First-principles data

triclinic MoAs<sub>2</sub>S (P-1, no. 2), (001) facet
functional: r²SCAN
surface energy σ: 0.5 J/m^2

triclinic Pd<sub>12</sub>P<sub>11</sub>S<sub>13</sub> (P1, no. 1)
functional: r²SCAN
formation energy per atom: -0.5 eV atom⁻¹

tetragonal TiTaAl<sub>2</sub> (I4/mmm, no. 139)
functional: r²SCAN
degree of current spin polarization (negative when minority-spin dominated): 0.00 %
smallest principal value of the plasma frequency tensor: 5.03 eV
plasma frequency maximized over polarization directions: 5.05 eV
ρλ product: 11.3 10⁻¹⁶ Ω m²
(ρλ)_min (best transport axis): 11.2 10⁻¹⁶ Ω m²
ρ<sub>0λ</sub> along the worst transport axis: 11.5 10⁻¹⁶ Ω m²

PdPtSe2 (P42/m), (001) surface
functional: r2SCAN+rVV10
surface energy σ: 1.0 J/m^2

trigonal Co<sub>15</sub>Au<sub>5</sub>N<sub>4</sub> (P-3m1, no. 164), elements: metals
functional: r²SCAN
minimum site-exchange energy of two unlike atoms: 1.10 eV

orthorhombic Ti<sub>3</sub>Ta<sub>5</sub>Ir<sub>8</sub>Cu<sub>3</sub>Si<sub>8</sub> (Amm2, no. 38)
functional: r²SCAN
volume per atom: 16 Å^3/atom

rhombohedral Li<sub>2</sub>MgHf<sub>2</sub>N<sub>4</sub> (R-3m, no. 166), neutral V<sub>N</sub>
functional: r²SCAN
M<sub>tot</sub>(with vacancy) − M<sub>tot</sub>(pristine): 0.00 Bohr magnetons

WO3 (P63)
functional: r²SCAN
remark: no self-trapped carrier was found
E<sub>ST</sub> (electron): 0.00 eV

trigonal CaMg<sub>2</sub>Zr<sub>3</sub>N<sub>6</sub> (P-3m1, no. 164), (01-14) facet
functional: r²SCAN
surface energy σ: 1.2 J/m^2

trigonal Lu<sub>7</sub>Ag<sub>4</sub>Cu<sub>3</sub>S<sub>14</sub> (P3, no. 143)
functional: r²SCAN
net magnetic moment μ: 0.0 μ_B/atom

triclinic Mg<sub>23</sub>OsMo<sub>8</sub>O<sub>48</sub> (P1, no. 1)
functional: HSE06
theoretical bandgap energy: 2.0 eV

LiAgMg2Pd(PO4)2(SO4) (C2/c)
functional: r2SCAN+rVV10
D<sub>calc</sub>: 4.22 g cm⁻³
energy above the convex hull of competing phases: 45 meV per atom
cohesive energy E<sub>c</sub>: 4.97 eV atom⁻¹